LAK on r2SCAN geometries predicts that an O atom (bonded to 1 In and 2 Ga; 3.89 Å from the defect) at an O vacancy holding one H (charge -1; as H on metal; the missing O was bonded to 1 In, 1 Ga and 2 Zn; nearest metals Zn at 1.6 Å, Zn at 1.9 Å, Ga at 2.2 Å, In at 2.6 Å and Ga at 3.0 Å) in amorphous InGaZnO4 (cooled at 3 K/ps) (remark: such values missed their lab check; a learned potential made the glass; metals trap two of the electrons, and in HSE06 such forms are almost never as stable as charge +1) has a quadrupole coupling C_Q of ¹⁷O of 4.07 MHz.